Computed values

crystal  symmetry  method  result
B4MnMo2  Immm  r2SCAN  density 7.31 g/cm³; energy above competing phases 98 meV/atom; cohesive energy 5.99 eV/atom; states at Fermi level 0.36 per eV per atom
Se3Si4  R-3  G0W0@r2SCAN (with r2SCAN's spin-orbit coupling added)  calculated least direct gap by G0W0 with spin-orbit coupling 2.16 eV; calculated excess of the least direct gap over the band gap by G0W0 with spin-orbit coupling 0.08 eV